{"formula": "amorphous InGaZnO4 (cooled at 270 K/ps)", "case": "O atom (neighbours Ga at 2.06 Å (which has 5 O), Zn at 2.12 Å (4 O), In at 2.22 Å (5 O), In at 2.41 Å (4 O), In at 2.55 Å (5 O); 5.05 Å from the defect) at an O vacancy holding one H (charge 0; as H on metal; the missing O was bonded to 1 In, 1 Ga and 1 Zn; nearest metals Zn at 1.4 Å, Ga at 2.0 Å, In at 3.0 Å, In at 3.2 Å and Ga at 3.3 Å)", "xc": "r2SCAN", "remark": "not checked against measurements; a learned potential made the glass; it may ionize in a larger cell; this form is never the stable one in HSE06", "isotropic ¹⁷O hyperfine coupling [MHz]": -87.0, "principal ¹⁷O hyperfine value (smallest in size) [MHz]": -71.0, "principal ¹⁷O hyperfine value (middle in size) [MHz]": -71.0, "principal ¹⁷O hyperfine value (largest in size) [MHz]": -119}